Computed values

crystal; system; functional; remark; adsorption-induced change in the spin magnetic moment of the ferromagnetic slab [μB per molecule]
bare Ni(111) substrate; ordered monolayer of the thiol C6HF5S (R-SH → RS* + ½ H2, R = pentafluorophenyl), areal density 3.21 nm⁻², 2-molecule supercell; optB88-vdW on rev-vdW-DF2 geometries; "not checked against measurements; uncertain by about 0.2 μB"; -0.7
bare Co(0001); ordered monolayer of the thiol C18H38S (R-SH → RS* + ½ H2, R = octadecyl), 5.44 molecules per nm², 2 per cell; BEEF-vdW on rev-vdW-DF2 geometries; "not checked against measurements; uncertain by about 0.2 μB"; -0.4